Calculated properties

* clean β-Si₃N₄(0001) slab, Si atom (in C6H18N3Si; bonded to H and 3 N, and to N of the surface) of reacted SiH(NMe2)3 (split into C6H18N3Si (on N and Si) and H (on N)), surface concentration Γ = 0.67 nm⁻²: HSE06 ΔSCF on r2SCAN+rVV10 geometries (remark: its lab check passed, but had no case like this; the surface is metastable, as it has a lower form; other products may be lower) Si 2p3/2 binding energy (referenced to the vacuum level of the adsorbate-free surface, calibrated to one measured line) 107.52 eV, binding energy offset of the silicon 2p3/2 photoemission peak from the substrate's own peak 0.70 eV